- Li2RaGeTeSe3 (Cm, no. 8): PBE0-1/3 (remark: doubtful: it includes the strain energy of another functional's geometry) mixing enthalpy with respect to I-42m Li2RaGeSe4 and I-42m Li2RaGeTe4 10.70 meV per atom
- Li2RaGeTe2Se2 (Fmm2, no. 42): LAK (remark: doubtful: it includes the strain energy of another functional's geometry) mixing enthalpy with respect to I-42m Li2RaGeSe4 and I-42m Li2RaGeTe4 18.04 meV per atom
- Li2RaGeTe3Se (Cm, no. 8): MS0 (remark: doubtful: it includes the strain energy of another functional's geometry) mixing enthalpy with respect to I-42m Li2RaGeSe4 and I-42m Li2RaGeTe4 10.03 meV per atom